First-principles data

compound  system  functional  remark  result
SiClN(CH₃)₂* on Si-terminated PtSi(011) (setting with b < a < c)  -  optB88-vdW//rev-vdW-DF2  the same calculation in rev-vdW-DF2 missed its lab check  formation energy (against CH4(g), NH3(g), SiH4(g), HCl(g) and H2(g)) -0.78 eV
Cl interstitial in amorphous In-Ga-O (In:Ga = 2:1)  site where the -1 charge state is a chloride anion, Cl coordinated to three In atoms at 2.61, 2.61 and 2.89 Å, EF at the conduction band edge, with respect to 1/2 Cl₂  HSE06 hybrid DFT  a learned potential made the glass; not checked against measurements; one site in one model  formation energy (charge -1) -0.04 eV
SiH on the (110) surface of molybdenum precovered with 10.7 oxygen atoms per nm²  slab area 1.12 × 10⁻¹⁴ cm² per cell  rev-vdW-DF2  this method missed its lab check on clean surfaces; the layer has a lower arrangement that the search missed  formation energy (against SiH4(g) and H2(g)) -1.04 eV; change in adsorption energy from the clean surface (positive if weaker) 0.46 eV
substitutional F on the O site in amorphous In-Ga-O (In:Ga = 3:1)  O position with first-shell Ga at 1.81, 1.99 Å and In at 2.10 Å in the undefected host, EF at the CB minimum, (1/2)F₂ and (1/2)O₂ as energy references  r2SCAN meta-GGA  a learned potential made the glass; not checked against measurements; one site in one model  formation energy (charge +1) -1.26 eV
N on O's site in amorphous In-Ga-Zn oxide (In:Ga:Zn = 1:2:1)  mean over sites, Fermi level at the conduction band minimum, against ½N2 and ½O2  r2SCAN meta-GGA  a learned potential made the glass; not checked against measurements, and a related check on crystals missed  formation energy (charge +1) 5.42 eV; formation energy (charge -1) 3.89 eV
Mo₂N(001) slab (β phase, Mo/N termination) with CH₃C(CH₂)(CH₃)N adsorbed  -  RPBE//rev-vdW-DF2  the same calculation in rev-vdW-DF2 missed its lab check  formation energy (against CH4(g), NH3(g) and H2(g)) 3.81 eV
Ti(CH₃CH(CH₂)CH₃)(CH₃)Cl₂/Al₃Ti(110) (Al-terminated)  -  optB88-vdW//rev-vdW-DF2  the same calculation in rev-vdW-DF2 missed its lab check  formation energy (against Ti(s), CH4(g), HCl(g) and H2(g)) -1.56 eV
Co(CO)₃ on Si-terminated CoSi₂(111)  -  optB88-vdW//rev-vdW-DF2  the same calculation in rev-vdW-DF2 missed its lab check; some starts fell apart, so it may be short-lived  formation energy (against Co(s), CH4(g), H2O(g) and H2(g)) 4.08 eV
one added water molecule (whole or as two hydroxyls) in amorphous In-Ga-Zn oxide (In:Ga:Zn = 1:4:1)  at a site beside a void where it rests at charge 0 as two hydroxyls, with O bonded to Ga at 1.97 Å, In at 2.19 Å, and O bonded to Ga at 1.97 Å, Ga at 2.04 Å, Zn at 2.44 Å, Fermi level at the conduction band minimum, against water vapour  HISS  a learned potential made the glass; not checked against measurements, and a related check on crystals missed; without dispersion; one site in one model; includes a lasting rearrangement of the glass  formation energy (charge 0) -0.57 eV
CH₂CHCH on Al-terminated RuAl(100)  -  RPBE//rev-vdW-DF2  the same calculation in rev-vdW-DF2 missed its lab check  formation energy (against CH4(g) and H2(g)) 3.68 eV
Ru(cod)(CO) adsorbed on Ru(0001)  cod: 1,5-cyclooctadiene  rev-vdW-DF2  this method missed its lab check  formation energy (against Ru(s), CH4(g), H2O(g) and H2(g)) 7.85 eV
interstitial oxygen in amorphous indium gallium zinc oxide (In:Ga:Zn = 1:1:2)  where, in charge state 0, a peroxide bond joins an O bound to Ga (1.94 Å) and Zn (1.98, 2.24 Å) with an O bound to Zn (2.09, 2.22 Å), EF at the conduction band bottom, referenced to half the energy of O₂  HISS  a learned potential made the glass; not checked against measurements, and a related check on crystals missed; one site in one model  formation energy (charge 0) 0.79 eV; formation energy (charge -2) -2.28 eV